Calculated properties

Compound  Space group  Theory  Result
monoclinic C12H20MnN6O8S2  C2/m  r²SCAN+rVV10  electron DOS mass mde 3.8 m0; effective conduction band density of states (300 K) 1.9e+20 cm⁻³; energy separation to the next conduction band of the same spin 0.13 eV; energy of the opposite-spin conduction band minimum above the CBM 0.01 eV; hole effective mass 14 m0; mh* (DOS) 8.6 m0
rhombohedral rubidium manganese tin iodide Rb2MnSnI6  R-3  r²SCAN+U+rVV10  electron DOS mass mde 0.72 m0; effective conduction band density of states (300 K) 1.5e+19 cm⁻³; energy separation to the next conduction band of the same spin 0.50 eV; hole effective mass 1.9 m0; mh* (DOS) 2.7 m0; effective density of states for holes at T = 300 K 1.1e+20 cm⁻³
monoclinic Dy3Si2O6Cl5  C2/m  DFT-r2SCAN  electron DOS mass mde 3.0 m0; effective conduction band density of states (300 K) 1.3e+20 cm⁻³; energy separation to the next conduction band 0.22 eV; hole effective mass 5.2 m0; mh* (DOS) 5.5 m0; effective density of states for holes at T = 300 K 3.2e+20 cm⁻³
tetragonal ordered Hg0.5Zn0.5Br2  I41/a  r²SCAN+rVV10  electron DOS mass mde 0.31 m0; effective conduction band density of states (300 K) 4.2e+18 cm⁻³; energy separation to the next conduction band 0.90 eV; hole effective mass 1.7 m0; mh* (DOS) 3.3 m0; effective density of states for holes at T = 300 K 1.5e+20 cm⁻³
monoclinic Lu2Mo3O12 (lutetium molybdate)  C2/c  DFT-r2SCAN  electron DOS mass mde 4.0 m0; effective conduction band density of states (300 K) 2e+20 cm⁻³; energy separation to the next conduction band 0.00 eV; hole effective mass 5.2 m0; mh* (DOS) 7.0 m0; effective density of states for holes at T = 300 K 4.7e+20 cm⁻³
K2Zn5As4  Cmcm  DFT-r2SCAN  electron DOS mass mde 0.26 m0; effective conduction band density of states (300 K) 3.2e+18 cm⁻³; energy separation to the next conduction band 0.47 eV; hole effective mass 0.44 m0; mh* (DOS) 1.2 m0; effective density of states for holes at T = 300 K 3.2e+19 cm⁻³
tetragonal calcium magnesium nickel oxide CaMg6NiO8  P4/mmm  r²SCAN+U  electron DOS mass mde 4.7 m0; effective conduction band density of states (300 K) 2.6e+20 cm⁻³; energy separation to the next conduction band of the same spin 0.33 eV; hole effective mass 1.8 m0; mh* (DOS) 3.1 m0; effective density of states for holes at T = 300 K 1.4e+20 cm⁻³
vacancy-ordered double perovskite cesium hexabromoplatinate  Fm-3m  r²SCAN+rVV10  electron DOS mass mde 1.1 m0; effective conduction band density of states (300 K) 3.1e+19 cm⁻³; energy separation to the next conduction band 0.90 eV; hole effective mass 1.7 m0; mh* (DOS) 6.3 m0; effective density of states for holes at T = 300 K 4e+20 cm⁻³